Simulation summary

compound & symmetry & system & theory & remark & surface energy [J/m²] & expt. \\
\hline
(110) ZrTiCoPd surface & P4mm & thickness t = 8.3 Å & GGA-PBEsol & - & 1.83 & - \\
(101̄0) hexagonal zirconium monoxide surface & - & thickness t = 7.6 Å & MACE-MPA-0 (machine-learned potential) & - & 0.89 & - \\
(100) NpAsTe surface & P4/nmm & thickness t = 4.1 Å & GGA-PBEsol & - & 0.82 & - \\
(110) Zr₃Zn₄In₂ surface & C2/m & thickness t = 7.9 Å & r²SCAN & - & 1.68 & - \\
(112̄0) Sc₄Pt₂AuAg surface & R3̄m & thickness t = 9.3 Å & LDA & doubtful: it includes the strain energy of another functional's geometry & 1.54 & - \\
(112̄0) HgAsP surface & P3m1 & thickness t = 7.0 Å & HISS & doubtful: it includes the strain energy of another functional's geometry & 0.33 & - \\
AcZn2VN4 & I-42m & (100) surface, 5.3 Å film & GGA-PBEsol & - & 1.19 & - \\
(010) Cr₄Ni surface & Fmmm & thickness t = 7.7 Å & CHGNet 0.3.0 (machine-learned potential) & - & 2.15 & - \\
(010) MgV₂Se₄ surface & C2/m & thickness t = 8.5 Å & GGA-PBEsol & - & 0.78 & - \\
VNbO4 & C2/m & (001) surface, 12.5 Å film & GAM & doubtful: it includes the strain energy of another functional's geometry & 0.41 & - \\
(101̄0) Mg₄IrRh₃ surface & R3̄m & thickness t = 6.3 Å & r²SCAN & - & 1.99 & - \\
(100) Nb₆WPt surface & I4/mmm & thickness t = 9.2 Å & HSE06 & doubtful: it includes the strain energy of another functional's geometry & 2.52 & - \\
YScAl2N4 & R3m & (11-20) surface, 6.2 Å film & r2SCAN+SOC & - & 2.02 & - \\
(101) ordered TiIn₀.₈Al₀.₂ surface & P4/mmm & thickness t = 11.6 Å & MS1 & doubtful: it includes the strain energy of another functional's geometry & 1.73 & - \\
(100) ordered Zr₀.₅Ti₀.₅O₂ surface & P4̄2₁m & thickness t = 7.1 Å & GGA-PBEsol & - & 1.04 & - \\
(001) Nb₆Mo₅Al surface & Immm & thickness t = 20.3 Å & HSE06 & doubtful: it includes the strain energy of another functional's geometry & 2.99 & - \\
(001) LaNiGe₂ surface & Pnma & thickness t = 15.7 Å & vdW-DF2 & doubtful: it includes the strain energy of another functional's geometry & 0.88 & - \\
(101) TaRh₂ surface & I4₁/amd & thickness t = 7.6 Å & GGA-PBEsol & - & 3.05 & - \\
(010) Sr₄Cu₂Al₃ surface & C2/m & thickness t = 6.0 Å & LDA & - & 0.98 & - \\
(001) BiTeS surface & C2/m & thickness t = 22.5 Å & GGA-PBEsol & doubtful: the k-mesh, or the interpolation on it, may be too coarse & 0.29 & - \\
(001) Sr₄Ag surface & I4/m & thickness t = 8.1 Å & rev-vdW-DF2 & doubtful: it includes the strain energy of another functional's geometry & 0.51 & - \\
(112̄0) hcp nickel surface & P6₃/mmc & thickness t = 7.3 Å & GGA-PBEsol & - & 2.65 & Ni (Fm-3m): mean surface energy = 1.94 J/m² (at melting point, in vacuum, zero creep) \\
(100) FrK₂NbO₄ surface & I4̄2m & thickness t = 13.0 Å & r²SCAN & - & 0.37 & - \\
(110) La₃Ag₄Sn₂Ge₂ surface & C2/m & thickness t = 19.4 Å & HSE06 & doubtful: it includes the strain energy of another functional's geometry & 1.07 & - \\
(001) manganese disilicide surface & I4/mmm & thickness t = 11.0 Å & HSE06 & doubtful: it includes the strain energy of another functional's geometry & 1.70 & - \\
TaV2Fe3 & P4/mmm & (101) surface, 10.7 Å film & r2SCAN+rVV10 & - & 3.54 & - \\
(112̄0) Mo₄GaGeC₂ surface & P6̄m2 & thickness t = 6.2 Å & r2SCAN+SOC & doubtful: it includes the strain energy of another functional's geometry & 2.22 & - \\
Fe2Co3Pt5 & P4/mmm & (110) surface, 3.8 Å film & GGA-PBEsol & - & 2.47 & - \\
In3AlN3P & Cm & (010) surface, 10.7 Å film & r²SCAN & - & 1.24 & - \\
(001) RhNi₄Cu₄ surface & I4/mmm & thickness t = 7.0 Å & PET-OMat-S (machine-learned potential) & - & 2.04 & - \\
(100) GdCr₂Si₂ surface & I4/mmm & thickness t = 5.7 Å & r²SCAN & doubtful & 1.79 & - \\
(100) Ni₈SnAs₂ surface & P1̄ & thickness t = 12.3 Å & r²SCAN & - & 1.42 & - \\